Computed values

rev-vdW-DF2 predicts that the reaction HCl* → Cl* + H* on Si-terminated tetragonal MoSi2(112) precovered with 3.2 CH per nm² (A = 1.24 nm²) has a Cl-H bond length in the transition state (breaking bond) of 1.42 angstrom, a modulus of the imaginary harmonic frequency of the transition structure on a rigid slab of 54 1/cm, a transition-state net Bader charge of the adsorbate of -0.18 e and a zero-point vibrational energy correction to the forward reaction barrier of -0.04 eV.